Calculated properties

Calculations on NaAlSe2 (space group P-3m1) with r²SCAN yield a calculated direct band gap of 2.920 eV.
Calculations on YSH (space group P-6m2) ((11-20) in-plane biaxial strain of +1.6%, no out-of-plane cell relaxation) with HSE yield a calculated band gap E_g of 2.63 eV.
With GGA-PBEsol, we obtain for Nb₂VMo (space group P4/mmm) an electron-phonon resistivity at 300 K of 14.2 μΩ-cm.
Calculations on MnFe₂ (space group Cmcm) ((100) biaxial strain, ε = +1.2%) with HSE yield a mean density of states in a window of roughly ±0.2 eV centred on E_F of 0.753 states/eV per atom, a strain energy of 6.207 meV per atom and an average in-plane stress (tensile positive) of 8.132 GPa.